Simulation summary

Formula, Case, Theory, Remark, Result
W in place of one Si atom 4.5 Å below the Si-terminated IrSi(011) surface, axes b < a < c, r2SCAN+rVV10 on rescaled rev-vdW-DF2 geometries, "the same calculation in rev-vdW-DF2 missed its lab check on pure metals; a whole plane shifted sideways, so it may depend on the slab's size", reaction energy ΔE for host + W(s) → W-substituted host + Si(s) 2.29 eV
Mo in place of one Al atom 5.5 Å below the Al-terminated γ-TiAl(110) surface, indices of the four-atom cell, rev-vdW-DF2, this method missed its lab check on pure metals, reaction energy ΔE for host + Mo(s) → Mo-substituted host + Al(s) 0.69 eV
single Hf_Al defect 5.3 Å beneath the Al-terminated Al3Ta(110) surface, -, BEEF-vdW on rescaled rev-vdW-DF2 geometries, the same calculation in rev-vdW-DF2 missed its lab check on pure metals, reaction energy ΔE for host + Hf(s) → Hf-substituted host + Al(s) 1.28 eV
single Ge dopant replacing a host atom 1.4 Å under the Mo(100) surface, -, rev-vdW-DF2, "this method missed its lab check on pure metals; run without spin, though it may be magnetic", reaction energy ΔE for host + Ge(s) → Ge-substituted host + Mo(s) 0.40 eV; segregation energy ΔE_seg referenced to a like site 4.6 Å beneath the surface (negative values favour this site) -0.03 eV
single Br dopant replacing a host atom 4.1 Å under the Cu(111) surface, -, rev-vdW-DF2, this method missed its lab check on pure metals, ΔE for host + HBr(g) → host with Br replacing one Cu + ½ H2(g) + Cu(s) 2.20 eV
RhAl(110) slab with one Cu atom substituted at the Rh site 0.2 Å below its Al/Rh-terminated surface, -, RPBE on rescaled rev-vdW-DF2 geometries, the same calculation in rev-vdW-DF2 missed its lab check on pure metals, reaction energy ΔE for host + Cu(s) → Cu-substituted host + Rh(s) 1.15 eV; segregation energy ΔE_seg referenced to a like site 4.3 Å beneath the surface (negative values favour this site) -0.81 eV
substitutional Mg atom in the top layer of Ti(0001), -, BEEF-vdW on rescaled rev-vdW-DF2 geometries, "the same calculation in rev-vdW-DF2 missed its lab check on pure metals; magnetic, but relaxed without spin; run without spin, though it may be magnetic", reaction energy ΔE for host + Mg(s) → Mg-substituted host + Ti(s) -0.41 eV
Sn in place of one Si atom in the top plane of the Si-terminated NiSi2(111) surface, -, RPBE on rescaled rev-vdW-DF2 geometries, the same calculation in rev-vdW-DF2 missed its lab check on pure metals, "energy to substitute tin for silicon, with solid α-tin and solid silicon as reservoirs -0.21 eV; segregation energy ΔE_seg referenced to a like site 4.6 Å beneath the surface (negative values favour this site) -1.48 eV"
B in place of one Si atom 3.0 Å below the Co/Si-terminated CoSi(100) surface, -, r2SCAN+rVV10 on rescaled rev-vdW-DF2 geometries, the same calculation in rev-vdW-DF2 missed its lab check on pure metals; the slab may have a lower magnetic state; the clean slab may be magnetic, "substitution energy of B for Si (B referenced to gas-phase BH3 minus 3/2 H2, Si to solid Si) 0.57 eV"
C substituting for one Si atom in the outermost atomic layer of Si-terminated ZrSi2(021), axes c < a < b, BEEF-vdW on rescaled rev-vdW-DF2 geometries, the same calculation in rev-vdW-DF2 missed its lab check on pure metals, "reaction energy for C substitution on the Si site, consuming CH4(g) and producing 2 H2(g) and Si(s) 2.26 eV; segregation energy ΔE_seg referenced to a like site 5.6 Å beneath the surface (negative values favour this site) -0.78 eV"
P_Al in the topmost plane of θ-CuAl2(001) (Al termination), -, BEEF-vdW on rescaled rev-vdW-DF2 geometries, the same calculation in rev-vdW-DF2 missed its lab check on pure metals, "substitution energy of P for Al (P referenced to gas-phase PH3 minus 3/2 H2, Al to solid Al) -0.23 eV; segregation energy ΔE_seg referenced to a like site 4.7 Å beneath the surface (negative values favour this site) -0.74 eV"
In in place of one Ru atom 2.1 Å below the Ru(0001) surface, -, r2SCAN+rVV10 on rescaled rev-vdW-DF2 geometries, the same calculation in rev-vdW-DF2 missed its lab check on pure metals, "substitution energy of In for Ru (In referenced to gas-phase InH3 minus 3/2 H2, Ru to solid Ru) -1.05 eV; segregation energy ΔE_seg referenced to a like site 4.2 Å beneath the surface (negative values favour this site) 0.06 eV"
Mo in place of one Al atom 2.8 Å below the Al-terminated RuAl(100) surface, -, RPBE on rescaled rev-vdW-DF2 geometries, the same calculation in rev-vdW-DF2 missed its lab check on pure metals, reaction energy ΔE for host + Mo(s) → Mo-substituted host + Al(s) 0.83 eV; segregation energy ΔE_seg referenced to a like site 5.8 Å beneath the surface (negative values favour this site) 0.25 eV
Al in place of one Pd atom 2.3 Å below the Pd(111) surface, -, RPBE on rescaled rev-vdW-DF2 geometries, the same calculation in rev-vdW-DF2 missed its lab check on pure metals, reaction energy ΔE for host + Al(s) → Al-substituted host + Pd(s) -2.91 eV; segregation energy ΔE_seg referenced to a like site 4.5 Å beneath the surface (negative values favour this site) -0.14 eV
single Mg_Si defect 3.1 Å beneath the Si-terminated (111) surface of C54-TiSi2, "shortest axis a, longest axis c", BEEF-vdW on rescaled rev-vdW-DF2 geometries, the same calculation in rev-vdW-DF2 missed its lab check on pure metals; the clean surface is partly reconstructed, reaction energy ΔE for host + Mg(s) → Mg-substituted host + Si(s) 1.23 eV; segregation energy ΔE_seg referenced to a like site 4.4 Å beneath the surface (negative values favour this site) -0.19 eV
CoSi2(110) slab with one P atom substituted at the Co site 3.8 Å below its Co/Si-terminated surface, -, BEEF-vdW on rescaled rev-vdW-DF2 geometries, the same calculation in rev-vdW-DF2 missed its lab check on pure metals, formation energy of substitutional P on the Co site relative to PH3(g) − 3/2 H2(g) and ferromagnetic Co(s) 1.46 eV
Si in place of one Al atom in the top plane of the Al/Ni-terminated NiAl(110) surface, -, r2SCAN+rVV10 on rescaled rev-vdW-DF2 geometries, the same calculation in rev-vdW-DF2 missed its lab check on pure metals, reaction energy ΔE for host + Si(s) → Si-substituted host + Al(s) 0.10 eV; segregation energy ΔE_seg referenced to a like site 4.2 Å beneath the surface (negative values favour this site) -0.27 eV
N in place of one W atom 5.1 Å below the Si-terminated tetragonal WSi2(112) surface, N relaxes off the site, RPBE on rescaled rev-vdW-DF2 geometries, the same calculation in rev-vdW-DF2 missed its lab check on pure metals, "substitution energy of N for W (N referenced to gas-phase NH3 minus 3/2 H2, W to solid W) 4.83 eV"
single Si dopant replacing a host atom 4.7 Å under the Al(111) surface, -, BEEF-vdW on rescaled rev-vdW-DF2 geometries, the same calculation in rev-vdW-DF2 missed its lab check on pure metals, reaction energy ΔE for host + Si(s) → Si-substituted host + Al(s) 0.50 eV
MnP-type RhSi(011) slab in which one Rh atom 3.3 Å below the Si-terminated surface is replaced by In, b < a < c setting, rev-vdW-DF2, "this method missed its lab check on pure metals; a whole plane shifted sideways, so it may depend on the slab's size", "substitution energy of In for Rh (In referenced to gas-phase InH3 minus 3/2 H2, Rh to solid Rh) 0.52 eV"
Cu in place of one Nb atom 4.6 Å below the Nb(110) surface, -, rev-vdW-DF2, this method missed its lab check on pure metals, reaction energy ΔE for host + Cu(s) → Cu-substituted host + Nb(s) 0.38 eV
CoAl(110) slab with one Br atom substituted at the Al site 4.1 Å below its Al/Co-terminated surface, -, r2SCAN+rVV10 on rescaled rev-vdW-DF2 geometries, the same calculation in rev-vdW-DF2 missed its lab check on pure metals; the slab may have a lower magnetic state, ΔE for host + HBr(g) → host with Br replacing one Al + ½ H2(g) + Al(s) 6.35 eV
titanium substituting for a single nickel atom 0.7 Å beneath the nickel-terminated (100) surface of delta-Ni2Si, b < a < c setting, rev-vdW-DF2, this method missed its lab check on pure metals; the clean slab may be magnetic; a host atom moved far off its site, substitution energy of Ti for Ni relative to solid Ti and ferromagnetic bulk Ni 0.53 eV
Al in place of one Si atom 0.6 Å below the Si-terminated hexagonal MoSi2(10-11) surface, -, rev-vdW-DF2, this method missed its lab check on pure metals, reaction energy ΔE for host + Al(s) → Al-substituted host + Si(s) -0.07 eV; segregation energy ΔE_seg referenced to a like site 4.5 Å beneath the surface (negative values favour this site) -0.14 eV